DFT results

- IrSi in Pnma, I trapped at a vacancy of Ir, I next to 6 Si and 4 Ir: r2SCAN net Bader charge of iodine -0.25 e, QTAIM atomic basin volume of I 21.8 Å³
- clean (110) surface of tungsten, I atom (bonded to 3 W of the surface; one of 4 alike) of reacted SiI4 (split into Si (on W) and 4 × I (on W)), coverage 0.88 × 10¹⁴ cm⁻²: r2SCAN on r2SCAN+rVV10 geometries (remark: other products may be lower) Bader charge on I in the ground state -0.39 e, Bader charge on core-ionised I, counting the hole's positive charge -0.06 e, change in adsorbate Bader electron population from the ground state to the core-hole state (overestimates electron transfer) 0.77, CLS_max − CLS_min for I 3d5/2 over like atoms (initial state) 0.31 eV
- TiC (titanium carbide) in Fm-3m, cubic, I_i, energetically most favorable site, I dislodges C and takes its place, 6 Ti and 13 C around I, host C moved off regular sites: r2SCAN net Bader charge of iodine -0.51 e, QTAIM atomic basin volume of I 19.8 Å³